| Compound | System | Theory | Remark | Result |
|---|---|---|---|---|
| T-phase (P42/nmc) ZrO2 (112) film with 8 layers of metal ions and vacuum on both sides | 3 O removed from each face of the 37 Å² slab cell with 2 F added for each one, indexed using cell edges of 3.6, 3.6 and 5.2 Å | r2SCAN on r2SCAN+rVV10 geometries | not checked against measurements | E(parent bulk) − E(monoclinic P21/c bulk) 79.8 meV per cation |
| a free-standing (011) film of 8 cation layers cut from polar orthorhombic (Pca21) HfO2 | polar axis c, with 2 × (O replaced by 2 F) on each face per 37 Å² cell | r2SCAN+rVV10 | not checked against measurements | E(parent bulk) − E(monoclinic P21/c bulk) 44.8 meV per cation; vacuum level difference between the polar faces (positive minus negative) -1.94 eV |
| a free-standing (001) film of 8 cation layers cut from tetragonal (P42/nmc) Hf0.5Zr0.5O2 | indexed on a 3.6 × 3.6 × 5.2 Å cell, Hf and Zr in alternate planes, with 2 × (O replaced by 2 F) on each face per 26 Å² cell | r2SCAN on r2SCAN+rVV10 geometries | not checked against measurements | E(parent bulk) − E(monoclinic P21/c bulk) 113.7 meV per cation |